crystal	symmetry	case	theory	remark	result
O2Si	Ibam	substitutional vanadium impurity at the silicon site (site 2 of 2), substitution level 1/12	r2SCAN meta-GGA	-	ΔE_sub 2.15 eV
Ge2MoW	P-6m2	(11-20) facet, 9.5 Å slab	HSE06 hybrid DFT	-	DOS within ~0.2 eV of E_F 0.345 states/eV per atom
CuSO4	P21/m	-	r2SCAN+D4	not the ground state	magnetization M 0.17 μB per atom
S2Te	C2	-	r2SCAN+D3(BJ)	doubtful: it relaxed to a cell whose proportions differ from the given one's by over 8%	cell volume per atom 27.1 Å³/atom
SrLa4Ag5	-	(110) film, about 8 Å thick	HSE06 hybrid DFT	-	DOS within ~0.2 eV of E_F 0.775 states/eV per atom
YAl	Cmcm	(001) surface, 6.6 Å film	DFT-LDA	-	workfunction 3.61 eV
InLaSe2TeZn	Pm	-	TM	-	CBM effective mass 0.30 m_e
N2TiZr	P-3m1	neutral titanium antisite on the zirconium site (Ti_{Zr}) (site 2 of 2), 48-atom supercell, referenced to the pure elements	MACE-MPA-0 (machine-learned potential)	-	defect formation energy 0.05 eV
CrGeZr	P-62m	(10-10) facet, 17.5 Å slab	DFT (PBEsol)	-	workfunction 3.78 eV
CsN9Sr	C2/c	neutral argon interstitial (Ar_{i}), 44-atom supercell, referenced to the pure elements	DFT (PBEsol)	-	defect formation energy 1.23 eV
FeRh2Ti3	P4/mmm	(101) facet, 11.2 Å slab	HSE06 hybrid DFT	doubtful: it includes the strain energy of another functional's geometry	surface energy per unit area 2.59 J m-2
AsGa4In3Sb6	Cm	neutral vacancy on the antimony sublattice (V_{Sb}) (site 4 of 6), 42-atom supercell, referenced to the pure elements	vdW-DF-cx	doubtful: it includes the strain energy of another functional's geometry	defect formation energy 2.19 eV
Al5Co2	P63/mmc	substitutional platinum impurity at the cobalt site (Pt_{Co}) (12-fold site), substitution level 1/8	HSE06 hybrid DFT	doubtful: it includes the strain energy of another functional's geometry	ΔE_sub -1.69 eV
SrAu2SnSe4	I222	-	DFT (PBEsol)	-	directional harmonic mean hole mass ⟨1/m_h*⟩⁻¹ 0.444 m_e
MoCS	Cmc21	(010) surface, 10.1 Å film	DFT (PBEsol)	-	surface energy per unit area -0.04 J m-2
LaNi2Zn5	Immm	-	r2SCAN meta-GGA	-	enthalpy of formation -0.28 eV/atom
CNbV	C2/m	(010) facet, 6.0 Å slab	HSE06 hybrid DFT	-	theoretical bandgap 0.00 eV
GaInSSe	C2/m	substitutional aluminum impurity at the gallium site (Al_{Ga}), substitution level 1/6	HLE16	-	theoretical width of the largest electronic gap close to E_F 1.629 eV; theoretical occupied-unoccupied gap 1.629 eV
Mo2S6Ti	Cm	atomically thin sheet, 1 monolayer	rVV10	-	enthalpy of formation -0.95 eV/atom
Fe5GeNi6	-	slab cut parallel to the (001) plane, thickness: approx. 10 Å, indexing: ordered cell	HSE06 hybrid DFT	-	theoretical bandgap 0.00 eV
MgScNi	Cmcm	(001) surface, 3.8 Å film	HSE06 hybrid DFT	-	theoretical bandgap 0.00 eV
BIr	P4/nmm	(100) facet, 12.8 Å slab	MACE-MPA-0 (machine-learned potential)	-	surface energy per unit area 2.17 J m-2
mcbirneyite (Cu3O8V2)	-	substitutional chromium impurity at the copper site (Cr_{Cu}) (4-fold site), substitution level 1/6	HSE06 hybrid DFT	-	theoretical occupied-unoccupied gap 2.153 eV; net spin magnetic moment per cell 9 μ_B; largest single-site spin moment (m_max) 3.233 μ_B
NaAlH4	I41/a	(101) surface, 9.0 Å film	WC	-	theoretical bandgap 4.65 eV
Ag4Al3Cu	P2/m	(110) facet, 9.8 Å slab	DFT-LDA	-	theoretical bandgap 0.00 eV
TaNbPt2Si2	Pmn21	-	OFR2	-	theoretical bandgap 0.00 eV
Bi2Ca15Sr3Te16	P1	long dopant–dopant distance	r2SCAN meta-GGA	-	closest separation of the Bi atom pair 7.821 Å
GeLu2Te	I-42d	-	LAK	doubtful: it includes the strain energy of another functional's geometry	enthalpy of formation -0.62 eV/atom
Ca3Ga4Mg2	C2/m	(010) facet, 9.0 Å slab	HSE06 hybrid DFT	doubtful: it includes the strain energy of another functional's geometry	surface energy per unit area 0.80 J m-2
Br6SnZr	C2/m	substitutional indium impurity at the tin site (In_{Sn}), substitution level 1/4	DD-RSH-CAM	doubtful	theoretical width of the largest electronic gap close to E_F 1.145 eV
AuNi2Sb2Sn2	R-3m	(10-11) facet, 7.3 Å slab	DFT (PBEsol)	-	surface energy per unit area 0.69 J m-2
PtNi2Sn4	R-3m	(0001) surface, 8.9 Å film	HISS	doubtful: it includes the strain energy of another functional's geometry	surface energy per unit area 1.09 J m-2